Computed values

Within r2SCAN+rVV10, HgTlCsSe2 (Pmc2_1, orthorhombic) is found to have a bulk modulus B of 21 GPa.